First-principles data

## pristine Cu₂O(111), ordered monolayer of the thiol C8H18S (R-SH → RS* + H*, R = octyl, H* on a surface anion), areal density 3.23 nm⁻², 1-molecule supercell
BEEF-vdW on rev-vdW-DF2 geometries results
remark: this kind of calculation missed its lab check; such changes were mostly too negative; a non-stoichiometric surface may be more stable; includes a rearrangement of the surface
surface-dipole contribution to the work function change on coating (vacuum-level step, no band bending): -1.19 eV

## SiH₃Br* → SiH₂Br* + H* on the Si-terminated tetragonal WSi₂(112) surface
RPBE//rev-vdW-DF2 results
remark: the reactant is unbound in this method, so this means little
energy barrier for the surface reaction from the adsorbed initial state: 0.52 eV

## amorphous Al2O3 with 7.2 OH per nm², inhibitor layer of phenol (bound by phenol + OH* → C6H5O* + H2O), 1.11 nm² cell
HSE06-D3(BJ)//r2SCAN+rVV10 results
remark: r2SCAN+rVV10 missed its lab check on layers' densities and losses; one patch of a glass that a learned potential made; the slab has a lower form
maximum coverage before sites run out or added molecules gain over 0.7 eV less than the first: 3.6 molecules per nm²

## the reactant complex of the gas-phase reaction HfCl4 + Si(NH2)3 → HfCl3 + SiCl(NH2)3, doublet; second reactant: a molecular model of a K centre, which is a threefold Si with an unpaired electron; surface modeled: silicon nitride
ωB97M-V//ωB97X-D3(BJ) results
remark: not checked against measurements; strong spin-orbit coupling is left out
relative enthalpy at 298 K (vs. separated reactants): -147.6 kJ mol⁻¹

## dried a-SiO₂ with strained, exposed Si sites and 1.4 free OH/nm², tricarbonyl(trimethylenemethane)ruthenium adsorbed on a full inhibitor layer of aniline (bound by aniline → C6H6N* + H*; 1.4 per nm²), less one molecule per cell,, lateral cell area: 1.45 nm²
transition-state theory on HSE06-D3(BJ)//r2SCAN+rVV10 results
remark: not checked against measurements; one patch of a glass that a learned potential made; the slab has a lower form; with estimated vibrations
Arrhenius desorption activation energy of the intact molecule at 250 °C: 0.62 eV
log10 of the molecular desorption rate constant in s⁻¹ at 150 °C: 10.2
log10 of the molecular desorption rate constant in s⁻¹ at 250 °C: 11.6
log10 of the molecular desorption rate constant in s⁻¹ at 350 °C: 12.5

## Sn:ZrO₂, tetragonal P42/nmc, 3.12% cation-site substitution with 1.56% O-site vacancies that are not charge-compensated, fully relaxed, single Zr₃₁SnO₆₃ SQS
r2SCAN+rVV10 results
⟨Z*⟩ of Sn: 3.19 e
⟨Z*⟩ of Zr: 5.46 e
⟨Z*⟩ of O: -2.74 e

## aqueous cleavage of the P-O bond of [P(O)(OH)2-OP(O)2(OH)]⁻ by water, in neat water with 3 additional explicit waters, direct route without adduct formation
PBE0-D3(BJ)/SMD//B3LYP-D4 results
remark: this method missed its lab check
Δ‡G at 25 °C (greatest increase from the reactants or any preceding local minimum): 124.2 kJ mol⁻¹
log10 of the Eyring rate constant per bond (s⁻¹) in pure water at 25 °C: -9.0

## rock-salt Al₀.₆₇Sc₀.₃₃N co-doped with 2.08 at.% Ca and 2.08 at.% Hf (cation basis), fully relaxed, single Al₃₀Sc₁₆HfCaN₄₈ SQS
r2SCAN+rVV10 results
ECN of Al: 5.8
average first-shell bond length of Al: 2.078 Å
ECN of Sc: 5.9
average first-shell bond length of Sc: 2.170 Å
ECN of Ca: 5.9
average first-shell bond length of Ca: 2.245 Å